DFT results

Task: estimate the DFT (PBEsol) result for Br substituting for S (Br_S) (site 1 of 2) in ordered PbS0.4Se0.2Te0.4 [Imm2, no. 44] (25% Br).
Answer: theoretical gap between filled and empty levels 0.000 eV